DFT results

When CVW (P31m) is calculated with HSE06 hybrid DFT, the formation enthalpy is -0.40 eV per atom. We ran PET-OMAD-S (machine-learned potential) on PtSe₄Sn (Imma) and found that its atomic volume is 24.8 Å^3/atom. When NbCo4Al (F-43m) is calculated with DFT (PBEsol), the N(E) within ~0.2 eV of EF is 1.232 states/eV per atom, the Hill shear modulus is 101.5 GPa, the Young's modulus E in the Hill approximation is 267.1 GPa, the elastic stiffness coefficient c11 is 349.9 GPa, the elastic stiffness coefficient c12 is 187.1 GPa and the elastic stiffness coefficient c44 is 117.6 GPa. We ran HSE06 hybrid DFT on Ge₂Rh₂Sr (I4/mmm) and found that its N(E) within ~0.2 eV of EF is 0.226 states/eV per atom. When Bi₂BrO₄Y (P4/mmm) is calculated with r2SCAN meta-GGA (remark: doubtful), the κL along the c axis at 300 K is 1.711 W m-1 K-1. We ran DFT (PBEsol) on AlAu₂Ca (P6₃/mmc) and found that its atomic volume is 20.2 Å^3/atom. When BMg₃N₃ (P4/mmm) (at 5 gigapascals) is calculated with HSE06 hybrid DFT, the calculated Eg is 1.36 eV. We ran PET-OMat-S (machine-learned potential) on Ti4ZnCoN2 (Amm2) (-1.2% biaxial strain in the (010) plane) and found that its strain energy per atom is 4.302 meV/atom and its average in-plane stress (tensile positive) is -4.677 GPa. When Bi₂O₆PbSn (R3) is calculated with HSE06 hybrid DFT (remark: doubtful: the cell is unstable against strain in DFT), the elastic stiffness coefficient c11 is 100.5 GPa, the elastic stiffness coefficient c12 is 83.86 GPa, the elastic stiffness coefficient c13 is 12.96 GPa, the elastic stiffness coefficient c33 is 33.84 GPa and the elastic stiffness coefficient c44 is 4.30 GPa. We ran HSE12s+SOC on Ca₄ClSbTe₂ (I4/mmm) and found that its calculated Eg is 1.83 eV. When WNb2C3 (Cm) is calculated with DFT (PBEsol) (remark: without LO-TO splitting), the highest phonon wavenumber at q = 0 (without LO–TO splitting) is 644 cm^-1. We ran HSE06 hybrid DFT on CaLa₂Zn₃ (P4/mmm) and found that its lowest Γ-point phonon frequency excluding acoustic modes (imaginary reported as negative) is 64.36 cm^-1.